DFT results

Calculations on Cs2LiSb [Cmcm] with derived from AFQMC on cohesion (with the RPA's size correction) yield a correlation contribution to the cohesive energy of 1.08 eV per atom.
With derived from AFQMC on cohesion (with the RPA's size correction), we obtain for Ca3GeN3 [R-3] a correlation contribution to the cohesive energy of 2.06 eV per atom.
With derived from AFQMC on cohesion (with the RPA's size correction), we obtain for Sr3SiS4 [Pmmm] a correlation contribution to the cohesive energy of 1.55 eV per atom.
Calculations on lithium calcium silicate [I-42m] with derived from AFQMC on cohesion (with the RPA's size correction) yield a correlation contribution to the cohesive energy of 1.69 eV per atom.
Calculations on Bi2O2(SO3) [P1] with derived from AFQMC on cohesion (with the RPA's size correction) yield a correlation contribution to the cohesive energy of 2.48 eV per atom.
Calculations on indium disilicate [C2/m] with derived from AFQMC on cohesion (with the RPA's size correction) yield a correlation contribution to the cohesive energy of 1.92 eV per atom.
Calculations on lead aluminate [Ama2] with derived from AFQMC on cohesion (with the RPA's size correction) yield a correlation contribution to the cohesive energy of 1.91 eV per atom.
With derived from AFQMC on cohesion (with the RPA's size correction), we obtain for silicon dicarbodiimide [Pn-3m] a correlation contribution to the cohesive energy of 2.20 eV per atom.
With derived from AFQMC on cohesion (with the RPA's size correction), we obtain for sodium aluminate [Fd-3m] a correlation contribution to the cohesive energy of 1.59 eV per atom.
Calculations on Cu2InBS4 [I-42m] with derived from AFQMC on cohesion (with the RPA's size correction) yield a correlation contribution to the cohesive energy of 1.84 eV per atom.
With derived from AFQMC on cohesion (with the RPA's size correction), we obtain for NaLiCdO2 [P3m1] a correlation contribution to the cohesive energy of 1.52 eV per atom.
Calculations on cubic lithium zinc antimonide with derived from AFQMC on cohesion (with the RPA's size correction) yield a correlation contribution to the cohesive energy of 1.25 eV per atom.
Calculations on KLi2Sb [Fm-3m] with derived from AFQMC on cohesion (with the RPA's size correction) yield a correlation contribution to the cohesive energy of 1.15 eV per atom.